Formula & Functional & Remark & Result \\
\hline
single Cu adatom at an A-type step on Cu(111) with Ti in every other edge site & transition-state theory on r2SCAN+rVV10 with PBEsol's prefactor & this method missed its lab check on barriers; the added element's arrangement is assumed; only a scale, as the barrier is under 3 kT & intralayer hop rate per path on the terrace, 25 °C 3.7e+11 s⁻¹; intralayer hop rate per path on the terrace, 100 °C 5.2e+11 s⁻¹; intralayer hop rate per path on the terrace, 250 °C 7.6e+11 s⁻¹; intralayer hop rate per path on the terrace, 400 °C 9.5e+11 s⁻¹ \\
a single Rh adatom at a close-packed step of Ir(100) & transition-state theory on r2SCAN+rVV10 & this method missed its lab check on barriers & intralayer hop rate per path on the terrace, 25 °C 1.6e-05 s⁻¹; intralayer hop rate per path on the terrace, 100 °C 0.047 s⁻¹; intralayer hop rate per path on the terrace, 250 °C 420 s⁻¹; intralayer hop rate per path on the terrace, 400 °C 65000 s⁻¹ \\
isolated Cu atom adsorbed at the B-type ledge of Rh(111) (triangular microfacet geometry) & transition-state theory on RPBE with PBEsol's prefactor & the same calculation in r2SCAN+rVV10 missed its lab check on barriers & intralayer hop rate per path on the terrace, 25 °C 2.9e+10 s⁻¹; intralayer hop rate per path on the terrace, 100 °C 6.7e+10 s⁻¹ \\
lone Ta adatom at a square-microfaceted A step on Ru(0001) & transition-state theory on r2SCAN+rVV10 with PBEsol's prefactor & this method missed its lab check on barriers; the slab's magnetism may be an artefact & intralayer hop rate per path on the terrace, 25 °C 6800 s⁻¹; intralayer hop rate per path on the terrace, 100 °C 350000 s⁻¹; intralayer hop rate per path on the terrace, 250 °C 3e+07 s⁻¹; intralayer hop rate per path on the terrace, 400 °C 3.6e+08 s⁻¹ \\